- BiBa4Se2 in I41/amd, P_Se, 1/8 substitution: r2SCAN meta-GGA ΔE_sub 1.18 eV
- AuNa5Br3Cl in Cm: r2SCAN meta-GGA volume 25.3 Å^3/atom
- Ti5Sb3 in I4/mcm, (101) surface, 9.6 Å film: DFT-LDA N(E) within ~0.2 eV of EF 1.112 states/eV per atom
- Ru4Ge3Si3 in C2: HSE06 hybrid DFT computed maximum gap around the Fermi energy 0.788 eV, computed E_LUMO − E_HOMO 0.788 eV
- Sn2Pb4Te3Se3 in C2/m: mBJ computed band gap 0.53 eV
- Ca2TeF2 in I4/mmm, Na_Ca, 1/10 substitution: MACE-MPA-0 (machine-learned potential) ΔE_sub 1.56 eV
- Mn3MoTi2, (110) surface slab, around 8 angstroms thick, outermost manganese swapped out for rhenium: HISS N(E) within ~0.2 eV of EF 0.495 states/eV per atom
- AlGa2PtLa in Imm2, (100) surface plane, slab thickness = 4.3 Å: rev-vdW-DF2 vacuum work function 4.01 eV
- CuTbSb2 in P4/nmm, (100) surface plane, slab thickness = 8.6 Å: PBEsol+SOC vacuum work function 4.01 eV
- CaAg2TeSe4 in Imma, (110) surface, 5.7 Å film: r2SCAN meta-GGA valence band maximum below the vacuum level 5.25 eV
- fergusonite NbYO4, La_Y, 1/8 substitution: r²SCAN+D3(BJ) (remark: doubtful: it includes the strain energy of another functional's geometry) ΔE_sub 0.55 eV
- H2CuSe2O6 in P21/c, Al substituting for Cu, 1 in 4: r2SCAN meta-GGA (remark: not the ground state; doubtful) net spin magnetization integrated over the cell 2 Bohr magnetons
- Nb3HfCa4N8 in R-3m: HSE06 hybrid DFT bulk modulus 203 GPa
- Ni6Pt5V in Immm, (001) surface plane, slab thickness = 16.9 Å: PET-OMat-S (machine-learned potential) surface energy γ 1.93 J/m^2
- ZnAgScY in F-43m, (110) surface plane, slab thickness = 4.9 Å: r2SCAN meta-GGA surface energy γ 1.14 J/m^2
- rhombohedral Bi2Se3 in R-3m: r²SCAN+D3(BJ) cell length a 4.142 Å, c 29.40 Å; vs lab value: a = 4.14, c = 28.59 Å